{"formula": "amorphous InGaO_x (In/Ga = 1/2)", "case": "O atom (bonded to 1 In and 2 Ga at 1.84 to 2.16 Å), defect-free, melt-quenched sample 8", "xc": "DFT (r2SCAN)", "remark": "such values missed their lab check; a learned potential made the glass", "¹⁷O quadrupolar coupling constant C_Q [MHz]": 5.49, "quadrupolar asymmetry": 0.07}
{"formula": "amorphous In-Ga-Zn oxide (In:Ga:Zn = 3:2:1)", "case": "In atom (bonded to 6 O; 2.56 Å from the defect) at interstitial H (charge -1; as a hydroxyl; nearest metals Ga at 2.5 Å, In at 2.6 Å, Zn at 2.6 Å, Zn at 3.0 Å and In at 3.1 Å)", "xc": "DFT (r2SCAN)", "remark": "such values missed their lab check, which had only other elements; a learned potential made the glass; it may ionize in a larger cell; metals trap two of the electrons, and in HSE06 such forms are almost never as stable as charge +1; includes a lasting rearrangement of the glass", "¹¹⁵In C_Q [MHz]": 120, "quadrupolar asymmetry": 0.88}
{"formula": "clean Rh(111) single-crystal surface", "case": "ordered monolayer of the thiol C12H10S (R-SH → RS* + ½ H2, R = biphenyl-4-yl), Γ = 4.6 molecules nm⁻², 2/cell", "xc": "rev-vdW-DF2", "remark": "this kind of calculation missed its lab check; such changes were mostly too negative", "work-function modification Δϕ due to the coating [eV]": -2.27}
{"formula": "reaction MoCp(CO)2(NO)* → Mo(cyclo[CCHCHCHCH])(CO)2(NO)* + H* on Mo(110) precovered with 6.8 O per nm²", "case": "lateral cell area: 1.75 nm²", "xc": "RPBE//rev-vdW-DF2", "remark": "an adsorbed state may be short-lived; the barrier may be too high, as the path starts above the reactants' lowest state", "activation barrier relative to the adsorbed reactant [eV]": 1.89}
{"formula": "t-ZrO2 (112) slab in vacuum (P42/nmc, 8 cation layers)", "case": "planes indexed using lattice constants 3.6, 3.6, 5.2 Å, after adsorption of 2 H2O on each face of the 37 Å² cell", "xc": "r2SCAN+rVV10", "remark": "not checked against measurements; the bare film is only metastable; it may have no barrier to the lower form; sensitive to the arrangement of H; only metastable", "ionisation potential shift relative to the clean slab (measured from the bulk valence band maximum, averaged over the two faces) [eV]": -0.11}
{"formula": "reaction NH* → H* + N* on Al/Co-terminated CoAl(110) precovered with 14.3 Al per nm²", "case": "lateral cell area: 0.91 nm²", "xc": "harmonic transition-state theory on rev-vdW-DF2", "remark": "this method missed its lab check on clean surfaces' barriers", "lg(k_fwd/s⁻¹) at 200 °C": -3.2, "lg(k_fwd/s⁻¹) at 300 °C": -0.3, "lg(k_fwd/s⁻¹) at 400 °C": 1.8}
{"formula": "HfO2", "sg": "Pca21", "case": "Al on Hf's site next to Ti on Hf's site, in its lowest form at each charge", "xc": "DD-r2SCAN", "remark": "the pair may not be bound; the supercell may bias an open shell's anisotropy; not checked against measurements", "minimum principal component of the elastic dipole tensor, charge state -2, Fermi level at the valence band maximum (positive for expansion) [eV]": -7.3, "middle eigenvalue of the elastic dipole tensor, charge state -2, EF at the valence band maximum (positive for lattice expansion) [eV]": -1.4, "most positive principal value of the elastic dipole tensor for charge state -2, Fermi level pinned at the VBM (positive for an expansive defect) [eV]": 6.7}
{"formula": "h-boron nitride", "case": "Mg-for-B substitution neighboring antisite N on the B sublattice (MgB–NB), charge 0, S = 1/2, close to C1 site symmetry, experimental lattice parameters", "xc": "hybrid DFT (HSE06)", "combined contribution of all boron atoms to the net spin magnetisation [electrons]": 0.12, "combined contribution of all magnesium atoms to the net spin magnetisation [electrons]": 0.01, "combined contribution of all nitrogen atoms to the net spin magnetisation [electrons]": 0.87}
{"formula": "Ga_Ta in a-Cu50Ta50", "case": "mean across local environments, one per site", "xc": "RPBE on r2SCAN geometries", "remark": "not checked against measurements; a learned potential made the glass; only 2 sites gave a value; sites were chosen for an easy hop of the host's atom", "binding energy to a neighboring Ta vacancy (positive = attractive) [eV]": 0.00, "migration energy for exchange with a neighbouring Ta vacancy [eV]": 0.23}
{"formula": "a bilayer of PtSSe (S-Pt-Se from the bottom) on HfS2 in AbC BcA stacking", "case": "sites lettered from the bottom, anions in capitals, strained to a common lattice", "xc": "rev-vdW-DF2", "remark": "not checked against measurements; sensitive to the choice of valence shells", "energy difference ΔE from the AbC AbC configuration [meV per unit cell]": 29.25, "interlayer distance between facing atomic planes [Å]": 3.004}
{"formula": "rutile germania", "sg": "P42/mnm", "case": "Hg-for-Ge substitution (HgGe), lowest-energy configuration for each charge state", "xc": "hybrid DFT (HSE06)", "remark": "not checked against measurements", "change in defect formation energy at -1.5% volumetric strain under hydrostatic deformation, charge state -2, Fermi level at the VBM [meV]": 454, "change in defect formation energy at +1.5% volumetric strain under hydrostatic deformation, charge state -2, Fermi level at the VBM [meV]": -437, "formation enthalpy change of the defect in charge state -2 with -2% equibiaxial strain in the (001) plane, Fermi energy at the valence-band edge [meV]": 745, "formation enthalpy change of the defect in charge state -2 with +2% equibiaxial strain in the (001) plane, Fermi energy at the valence-band edge [meV]": -607, "strain-induced shift in formation energy for charge state q = -2 with EF at the valence band maximum, uniaxial stress along [100], ε = -1% [meV]": 101, "strain-induced shift in formation energy for charge state q = -2 with EF at the valence band maximum, uniaxial stress along [100], ε = +1% [meV]": -86}
{"formula": "substitutional W on Al sites at the NiAl(110)/O-terminated α-quartz SiO2(0001) coincidence interface", "case": "solute on an Al site 0.9 Å from the interface, one per 1.74 nm², 15:8 cell match, 30° rotation, SiO2 strain 2.9% and 0.8%", "xc": "DFT (r2SCAN)", "remark": "not checked against measurements; an idealized interface, with no sites tried inside the SiO2; the partner has distorted", "segregation energy E_seg (zero: solute substituting in bulk NiAl, negative: bound) [eV]": -0.26}
{"formula": "gallium nitride (GaN)", "case": "Li-for-Ga substitution neighboring a Si-for-Ga substitution (LiGa–SiGa), charge 0, spin 1/2, about Cs symmetry, nucleus: Ga with 4 N at 1.93 to 1.95 Å, 1.94 Å from the atom with the most spin", "xc": "hybrid DFT (HSE06)", "⁶⁹Ga nuclear quadrupole coupling eQV_zz/h [MHz]": 14.1, "η_EFG": 0.07, "spin density integrated over the atom's Voronoi cell [electrons]": -0.004, "local s-channel spin population (PAW-sphere projection) [electrons]": -0.005, "p-orbital spin population in the atom's PAW sphere [electrons]": -0.010, "d contribution to the site's PAW-sphere spin magnetisation [electrons]": 0.009}
{"formula": "reduced-density amorphous InGaZnO4 (ρ = 5.53 g cm⁻³)", "case": "19 O atoms (those within 4 Å of the defect) at an O vacancy with one H 2.5 Å away (charge -1; as H on metal; the missing O was bonded to 4 In; the metals nearest to the vacant site are In at 1.9 Å, In at 2.0 Å, In at 2.5 Å, In at 2.7 Å and Ga at 3.6 Å)", "xc": "DFT (r2SCAN)", "remark": "not checked against measurements; a learned potential made the glass; metals trap two of the electrons, and in HSE06 such forms are almost never as stable as charge +1; includes a lasting rearrangement of the glass; without the cell's charged background, about 0.2 eV higher per unit of positive charge", "average initial-state O 1s core-level binding energy shift relative to the same atoms in the defect-free structure [eV]": -0.16}
{"formula": "Cu_6 on the (101) face of α-cristobalite SiO2, single silanol number 4.9 OH/nm²", "case": "lowest-energy structure found, unreacted with the surface", "xc": "r2SCAN+rVV10", "remark": "this method missed its lab check; the intact adatom is only metastable", "per-atom dissociation energy of the supported cluster into isolated adatoms [eV]": 1.66}
{"formula": "rutile TiO2", "sg": "P42/mnm", "case": "Ga on Ti's site next to Ga on Ti's site, charge -1, spin 1/2, about C2 symmetry, nucleus: O with 2 Ga at 2.04 Å and 1 Ti at 2.16 Å, with the most spin", "xc": "DD-PBE0 on HSE06 geometries", "remark": "this charge is never the stable one", "¹⁷O Fermi contact term [MHz]": -42.7, "electron–nuclear dipolar coupling constant T for ¹⁷O (A∥ = A_iso + 2T) [MHz]": -123, "¹⁷O quadrupole coupling constant [MHz]": -12.4, "spin density integrated over the atom's Voronoi cell [electrons]": 0.830}
{"formula": "missing oxygen atom in amorphous In-Y oxide with an In-to-Y atomic ratio of 5:1", "case": "EF = E_CBM, μ = ½E(O2)", "xc": "hybrid DFT (HSE06)", "remark": "a learned potential made the glass; not checked against measurements", "site-to-site standard deviation of the formation energy in charge state +2 [eV]": 0.53}
{"formula": "amorphous indium gallium zinc oxide with an atomic ratio of In:Ga:Zn = 1:1:2", "case": "O atom (neighbours Zn at 1.97 Å (which has 4 O), Zn at 2.03 Å (4 O), In at 2.08 Å (5 O), In at 2.15 Å (5 O)), pristine structure from quench run 8, 1 eV line broadening, absolute energy scale set by the measured peak of ZnO", "xc": "LAK with a full core hole on r2SCAN geometries", "remark": "not checked against measurements; a learned potential made the glass", "maximum cross-section σ_max of the 1st of 3 O K-edge absorption peaks [Mb]": 0.78, "peak absorption cross section at the oxygen K edge (2nd peak out of 3) [Mb]": 0.91, "O K-edge XANES peak cross-section (peak 3 of 3) [Mb]": 0.43}
{"formula": "amorphous indium gallium zinc oxide with an atomic ratio of In:Ga:Zn = 2:1:3", "case": "Zn atom (bonded to 4 O at 1.97 to 2.11 Å), defect-free, melt-quenched sample 3", "xc": "DFT (r2SCAN)", "remark": "such values missed their lab check; a learned potential made the glass", "⁶⁷Zn NMR quadrupolar coupling parameter C_Q [MHz]": 22.0, "quadrupolar asymmetry": 0.23}
{"formula": "bare RuAl(110) surface", "case": "ordered monolayer of the amine C8H19N (R-NH2 → RNH2*, R = octyl)", "xc": "optB88-vdW on rev-vdW-DF2 geometries", "remark": "not checked against measurements; r2SCAN+rVV10's magnetism here may be an artefact; a small difference, which magnifies errors", "reaction energy per additional molecule as coverage goes from 3.19 to 3.99 nm⁻² (negative if favourable) [eV]": -1.7, "reaction energy per additional molecule as coverage goes from 3.99 to 5.32 nm⁻² (negative if favourable) [eV]": -1.4}
{"formula": "bare WC(0001), ending in W", "case": "ordered monolayer of the amine C18H39N (R-NH2 → RNH2*, R = octadecyl)", "xc": "optB88-vdW on rev-vdW-DF2 geometries", "remark": "not checked against measurements; a small difference, which magnifies errors", "reaction energy per additional molecule as coverage goes from 3.90 to 4.55 nm⁻² (negative if favourable) [eV]": -2.9, "reaction energy per additional molecule as coverage goes from 4.55 to 5.47 nm⁻² (negative if favourable) [eV]": -2.7}
{"formula": "single Fe impurity in carbon-doped silicon oxide (SiCOH) with 25% CH2 bridging", "case": "defect charge -1, EF at mid-gap, mean over cells (lowest-energy site in each)", "xc": "HSE06 on r2SCAN geometries", "remark": "not checked against measurements; the glass is a bond-switching model", "solution energy referenced to the isolated Fe atom [eV]": 0.84}
{"formula": "uncovered (111) face of iridium", "case": "Ru atom (bonded to 6 C, and to 4 Ir of the surface) of intact adsorbed RuCp2, coverage = 0.98/nm2", "xc": "r2SCAN ΔSCF on r2SCAN+rVV10 geometries", "remark": "not checked against measurements; partly dissociated, with a bond stretched by over 18%; at best metastable, as a reacted form is lower; less sure for a transition metal in a compound", "core-level Ru 3d5/2 binding-energy shift (relative to Ru bonded to 10 C in gaseous RuCp2, after adding the adsorbate-free surface's work function) [eV]": -0.27, "initial-state part of the Ru 3d5/2 shift (relative to Ru bonded to 10 C in gaseous RuCp2, after adding the adsorbate-free surface's work function) [eV]": 2.81, "final-state (screening) part of the Ru 3d5/2 shift (relative to Ru bonded to 10 C in gaseous RuCp2, after adding the adsorbate-free surface's work function) [eV]": -3.08}
{"formula": "aqueous cleavage of the Sn-O bond of Sn(CH3)(OH)2-OSn(OH)2CH3 (a cluster model of a tin-oxo resist) by H2O2 (keeping its O-O bond)", "case": "3 additional explicit H₂O, etchant at 1 mol L⁻¹, path starting with binding of the new group at the metal center", "xc": "LC-ωPBE-D3(BJ)/SMD//B3LYP-D4", "remark": "this method missed its lab check; includes the metal's uptake of water; the metal may hold too few waters; forms with a further bridge, which can be much lower, were left out", "Gibbs free energy change from the separated reactants to the product complex at 25 °C [kJ mol⁻¹]": 0.7}
{"formula": "Cs adatom on freestanding h-BN (monolayer) with a four-atom pore, made by removing one N and its three neighbours, with each of the 6 rim atoms capped by a single H", "case": "adsorption configuration, supercell of 74 atoms excluding the adatom", "xc": "HSE06+rVV10 on r2SCAN+rVV10 geometries", "HOMO level, with the atom-side vacuum level as zero [eV]": -2.37, "lowest unoccupied level relative to vacuum on the atom side [eV]": -1.76}
{"formula": "a-La2Si2O7", "case": "one H2 molecule, at one cell's bottleneck, in a ring of 3 La, 2 Si and 5 O atoms, centred 1.97 Å from the nearest atom of the undisturbed glass, closest contact H to O 1.99 Å", "xc": "r2SCAN+rVV10", "remark": "not checked against measurements; a learned potential made the glass; bonds of the glass change; the barrier is only a lower bound for its path; a lower path may be missing", "gas permeation barrier, taken as the maximum insertion energy along the easiest path through the glass with respect to the free gas [eV]": 0.84, "energy barrier for diffusion along the easiest path through the glass (highest point minus lowest-energy site) [eV]": 1.09, "ZPVE contribution to the permeation energy barrier [eV]": 0.13}
{"formula": "amorphous In-Ga-Zn oxide (In:Ga:Zn = 3:1:1)", "case": "O vacancy holding one H (charge +1)", "xc": "DFT (r2SCAN)", "remark": "not checked against measurements; a learned potential made the glass; with the core hole its sign may differ; some sites include a lasting rearrangement of the glass", "O 1s initial-state core-level shift, 1σ across 24 sites, per-site mean over O within 4 Å of the defect, relative to the same atoms without the defect [eV]": 0.08}
{"formula": "gas-phase reaction SiH3N(CH3)2 + CH3SH → SiH3SCH3 + HN(CH3)2", "xc": "CCSD(T)//ωB97X-D3(BJ)", "heat of reaction ΔH at 298 K [kJ mol⁻¹]": -2.8}
{"formula": "SiH3SiHSiH3* → SiH3SiH* + SiH3* on the Ni/Si-terminated NiSi(010) surface (b < a < c)", "xc": "RPBE//rev-vdW-DF2", "remark": "not checked against measurements; the surface itself rearranges; an adsorbate has partly split; a pose with a barely broken bond is lower", "ΔEr (each adsorbed species calculated separately) [eV]": -0.51}
{"formula": "trinickel silicide (Ni3Si)", "sg": "Pm-3m", "case": "Ag impurity, Δμi ≤ 0 and vacancy E_f ≥ 0 as the only bounds on the rich limits, no limits from other compounds", "xc": "DFT (r2SCAN)", "remark": "this method missed its lab check; this route is in doubt", "equilibrium activation energy Q for diffusion via Ni vacancies in the Ni-rich limit, measured from its lowest-energy site [eV]": 2.80, "activation energy for Ni-vacancy-mediated diffusion at equilibrium under Si-rich conditions, referenced to the most stable site [eV]": 1.91}
{"formula": "HF2⁻ cleavage of the Si–H bond of SiH2(NH2)–H in water, a hydrogen-rich nitride or polysilazane cluster model", "case": "extra explicit waters: 3, etchant: 1 M, mechanism: associative", "xc": "DLPNO-CCSD(T)/CBS//B3LYP-D4 plus ωB97M-V/SMD solvation", "remark": "this method missed its lab check; probably overstates the barrier, as another protonated group would leave first", "ΔG‡ at 25 °C (maximum rise in G from the reactants or any prior minimum) [kJ mol⁻¹]": 71.5, "log10 of the per-bond transition state theory rate in s⁻¹ at 25 °C in 1 M etchant": 0.3}
{"formula": "an O vacancy with added H near the interface of amorphous Al2O3 on β-Ga2O3(-201)", "case": "5.0 Å into the amorphous Al2O3 from interface 1", "xc": "hybrid DFT (HSE06)", "remark": "one site in one model; a lower structure may be missing; the passivant doesn't stay bonded at the defect; not checked against measurements", "passivation reaction energy (negative if exothermic) exchanging atoms with H2 molecules (Fermi level at mid-gap of β-Ga2O3) [eV]": -0.72}